DFT results

r²SCAN+rVV10 gives a C atom (in CH3; bonded to 3 H, and to C of the surface) of reacted InMe3 (split into C2H6In (on O) and C2H6 (with CH3 from the slab, with no bond to the surface)) on OCH₃-functionalized α-cristobalite SiO₂(101) (4.9 groups/nm²) (coverage 0.61 per nm²) (remark: other products may be lower) a C–H bond length of 1.09 angstrom, a bond length from adsorbate C to surface C of 1.52 angstrom and a height above the topmost non-hydrogen atom of the adsorbate-free surface of 1.5 angstrom.